r2SCAN+rVV10 run on WN(0001) (P6̄m2) on top of CuAlSe₂(103) (I4̄2d) finished: shortest nearest-neighbor distance across the interface = 2.51 Å, dipole potential step across the interface = -0.0976 eV
r2SCAN+rVV10 run on Hf₅Al₃N(101̄0) (P6₃/mcm) on top of NaMgF₃(010) (Pnma) finished: shortest nearest-neighbor distance across the interface = 2.02 Å, dipole potential step across the interface = 1.87 eV
r2SCAN+rVV10 run on Cu₆Sn₅(001) (C2/c) on top of HgCdTe₂(100) (P4̄m2) [zincblende (110)] finished: shortest nearest-neighbor distance across the interface = 2.51 Å, dipole potential step across the interface = -0.157 eV
r2SCAN+rVV10 run on P6/mmm YCu5(0001) on F-43m CdS(111)A finished: shortest nearest-neighbor distance across the interface = 2.71 Å, dipole potential step across the interface = -0.798 eV
r2SCAN+rVV10 run on NbN(100) (Fm3̄m) on top of BaO(100) (Fm3̄m) finished: shortest nearest-neighbor distance across the interface = 2.02 Å, dipole potential step across the interface = 2.43 eV
r2SCAN+rVV10 run on Ag(100) (Fm3̄m) on top of Sr₂In₂O₅(100) (Ima2) finished: shortest nearest-neighbor distance across the interface = 2.20 Å
r2SCAN+rVV10 run on WS₂(0001) (P6₃/mmc) on top of SrBi₂Ta₂O₉(110) (Cmc2₁) finished: shortest nearest-neighbor distance across the interface = 2.80 Å, dipole potential step across the interface = -0.153 eV
r2SCAN+rVV10 run on P42/nmc ZrO2(001) on P41212 SiO2(001) finished: shortest nearest-neighbor distance across the interface = 1.64 Å, dipole potential step across the interface = -1.55 eV
r2SCAN+rVV10 run on C(0001) (P6₃/mmc) on top of RhF₃(0001) (R3̄c) finished: shortest nearest-neighbor distance across the interface = 2.23 Å, dipole potential step across the interface = -3.20 eV
r2SCAN+rVV10 run on Fm-3m Ag(100) on Pnnm RuP2(101) finished: shortest nearest-neighbor distance across the interface = 2.48 Å, dipole potential step across the interface = -0.692 eV
r2SCAN+rVV10 run on Nb₂C(100) (Pnma) on top of MgAl₂C₂(101̄1) (P3̄m1) finished: shortest nearest-neighbor distance across the interface = 1.98 Å, dipole potential step across the interface = 0.322 eV
r2SCAN+rVV10 run on Al(110) (Fm3̄m) on top of Cu₃NbSe₄(110) (P4̄3m), lattice match 2 finished: shortest nearest-neighbor distance across the interface = 2.45 Å
r2SCAN+rVV10 run on Fm-3m Rb2S(111) on Fd-3m ZnAl2O4(111) finished: shortest nearest-neighbor distance across the interface = 2.18 Å
r2SCAN+rVV10 run on Au(111) (Fm3̄m) on top of Rb₂TeCl₆(111) (Fm3̄m), lattice match 2 finished: shortest nearest-neighbor distance across the interface = 3.19 Å, dipole potential step across the interface = 0.742 eV
r2SCAN+rVV10 run on Au(100) (Fm3̄m) on top of ScF₃(100) (Pm3̄m) finished: shortest nearest-neighbor distance across the interface = 2.80 Å, dipole potential step across the interface = 0.0730 eV
r2SCAN+rVV10 run on I4/mmm Mn2Au(110) on P63mc CuI(10-10) finished: shortest nearest-neighbor distance across the interface = 2.48 Å, dipole potential step across the interface = 0.286 eV